DFT results

1. CeInOSe2 (P4/nmm): r2SCAN meta-GGA mass per unit volume 6.47 g/cm3
2. CrTe2F (R-3m): r2SCAN+rVV10 (remark: elastically unstable) mass per unit volume 5.21 g/cm3